Calculated properties

Within r²SCAN, KNaTc2Cl12 (potassium sodium technetium chloride) (R-3m) is found to have a density of states within about 0.4 eV of the Fermi level of 0.867 states/eV per atom. Within OFR2, InGa2NAs2 (Imm2) is found to have a density of states within about 0.4 eV of the Fermi level of 0.086 states/eV per atom. Within r²SCAN, a gallium dopant on a zinc site (4-fold site) in Ba2MgZn3Si4 (barium magnesium zinc silicide) (P-4m2) (site fraction 1/12) is found to have a density of states within about 0.4 eV of the Fermi level of 0.215 states/eV per atom. Within r²SCAN+SOC, a neutral Y vacancy in Y3Au2Ag3 (P31m) (24-atom cell) is found to have a density of states within about 0.4 eV of the Fermi level of 0.585 states/eV per atom. Within r²SCAN+rVV10, the neutral scandium vacancy in ScTi2VO6 (scandium titanium vanadium oxide) (R3) (simulation box of 40 atoms) is found to have a density of states within about 0.4 eV of the Fermi level of 0.405 states/eV per atom, a spin polarisation near the Fermi level of 34.41 %, a net spin moment of the cell of 12.9 μB and a largest spin moment on one atom of 2.113 μB. NpPd2Si2 (neptunium palladium silicide) (I4/mmm) was studied in r²SCAN (remark: not the ground state), where its density of states within about 0.4 eV of the Fermi level equals 0.811 states/eV per atom, its spin polarisation near the Fermi level equals 28.49 % and its largest spin moment on one atom equals 3.705 μB. Within PBEsol, L10 AuCu is found to have a density of states within about 0.4 eV of the Fermi level of 0.303 states/eV per atom. A neutral Nb-on-Ta antisite (site 2 of 2) in V2NbTa2C5 (R3m) (40-atom cell) was studied in AM05, where its density of states within about 0.4 eV of the Fermi level equals 0.453 states/eV per atom. Within r²SCAN, Bi substituting for Ge in Pt2Ge (I4/mmm) (1 in 8) is found to have a density of states within about 0.4 eV of the Fermi level of 0.272 states/eV per atom. Na2MnTiS4 (sodium manganese titanium sulfide) (P2/m) was studied in LDA, where its density of states within about 0.4 eV of the Fermi level equals 0.361 states/eV per atom and its largest spin moment on one atom equals 4.361 μB. intermetallic RuNiGaAl (Pmmm) was studied in r²SCAN, where its density of states within about 0.4 eV of the Fermi level equals 0.301 states/eV per atom. InAl2N2As (Cm) was studied in r²SCAN, where its density of states within about 0.4 eV of the Fermi level equals 0.048 states/eV per atom. Within HSE06, a hafnium dopant on a lanthanum site in LaRu2AlO6 (lanthanum ruthenium aluminum oxide) (Pmn2_1) (site fraction 1/4) is found to have a density of states within about 0.4 eV of the Fermi level of 0.177 states/eV per atom. Within HSE06, the neutral gallium vacancy in Zr2GaN (zirconium gallium nitride) (P6_3/mmc) (simulation box of 32 atoms) is found to have a density of states within about 0.4 eV of the Fermi level of 0.338 states/eV per atom. Bi3TeSe3 (P21/m) was studied in HSE06, where its density of states within about 0.4 eV of the Fermi level equals 0.286 states/eV per atom. A ruthenium substitutional in diamond cubic tin (site fraction 1/32) was studied in OFR2, where its density of states within about 0.4 eV of the Fermi level equals 0.183 states/eV per atom. Ba2Mg3AlGe4 (barium magnesium aluminum germanide) (P-4m2) was studied in HSE06, where its density of states within about 0.4 eV of the Fermi level equals 0.162 states/eV per atom. Co2CuAl2 (R-3m) was studied in SOGGA11, where its density of states within about 0.4 eV of the Fermi level equals 1.086 states/eV per atom, its spin polarisation near the Fermi level equals -37.62 % and its largest spin moment on one atom equals 0.883 μB. Within HSE06, a niobium dopant on a tantalum site (3-fold site) in Ta3InB2 (tantalum indium boride) (P6_3/mmc) (site fraction 1/18) is found to have a density of states within about 0.4 eV of the Fermi level of 0.228 states/eV per atom. Within PBEsol, a platinum dopant on an iridium site in intermetallic IrNi2 (I4/mmm) (Pt doping level: 5.88%) is found to have a density of states within about 0.4 eV of the Fermi level of 1.704 states/eV per atom. Within r²SCAN, a neutral Pt-on-Nb antisite (next to 10 Nb and 4 Pt) in Nb4Pt (Fmmm) (35-atom cell) is found to have a density of states within about 0.4 eV of the Fermi level of 0.930 states/eV per atom. A lutetium dopant on a scandium site (4-fold site) in Sc2CrC2 (scandium chromium carbide) (C2/m) (site fraction 1/12) was studied in OFR2, where its density of states within about 0.4 eV of the Fermi level equals 0.592 states/eV per atom. Within PBEsol, CeU3B3C5 (Pmm2) is found to have a density of states within about 0.4 eV of the Fermi level of 0.983 states/eV per atom. Within optB88-vdW, a tantalum dopant on a hafnium site (next to 6 Se) in Hf2SnSe4Te2 (P3m1) (site fraction 1/8) is found to have a density of states within about 0.4 eV of the Fermi level of 0.291 states/eV per atom. Ti4GeN3 (P6_3/mmc) was studied in LDA, where its density of states within about 0.4 eV of the Fermi level equals 0.468 states/eV per atom. Within HSE06, neutral interstitial palladium in intermetallic PdAu6 (P4/mmm) (simulation box of 28 atoms) is found to have a density of states within about 0.4 eV of the Fermi level of 0.236 states/eV per atom. Within rev-vdW-DF2, a cadmium dopant on an indium site in intermetallic Pt7In (Fm-3m) (site fraction 1/8) is found to have a density of states within about 0.4 eV of the Fermi level of 1.156 states/eV per atom. Within PBEsol, the neutral silver vacancy (site 1 of 3) in intermetallic Ag6Zn6Sn (C2/m) (simulation box of 26 atoms) is found to have a density of states within about 0.4 eV of the Fermi level of 0.290 states/eV per atom. intermetallic Pd5Au2Cu (Pbam) was studied in WC, where its density of states within about 0.4 eV of the Fermi level equals 1.128 states/eV per atom. Within PBEsol, a neutral Mn interstitial in Mn4FeGe3 (P-31m) (32-atom cell) (remark: doubtful) is found to have a density of states within about 0.4 eV of the Fermi level of 0.788 states/eV per atom, a spin polarisation near the Fermi level of -14.80 %, a net spin moment of the cell of 40.75 μB and a largest spin moment on one atom of 2.898 μB. Within r²SCAN, the neutral tantalum vacancy in intermetallic Ta4NiAl (P4/mcc) (simulation box of 24 atoms) (remark: doubtful: the average over energy may be far from the value at the Fermi level itself, and can even change the other way) is found to have a density of states within about 0.4 eV of the Fermi level of 0.752 states/eV per atom. TiW2NbSe8 (titanium tungsten niobium selenide) (P-6m2) was studied in LAK, where its density of states within about 0.4 eV of the Fermi level equals 0.322 states/eV per atom.